DFT results

1. AgGaTe2 (space group I-42d), +3.6% shear strain between [100] and [001]: PET-OMAD-S+D3(BJ) (machine-learned potential) (remark: without LO-TO splitting) ω_max(Γ) 213 1/cm
2. HfNb₃S₆ (space group No. 148): MACE-MPA-0 (machine-learned potential) (remark: without LO-TO splitting) ω_max(Γ) 358 1/cm
3. LaCo₂B₂ (space group No. 139), (001) biaxial strain, ε∥ = -3%, ε⊥ = 0: PBEsol (remark: without LO-TO splitting) ω_max(Γ) 656 1/cm
4. NbW2C2N (space group Amm2): HSE06 (remark: without LO-TO splitting) ω_max(Γ) 673 1/cm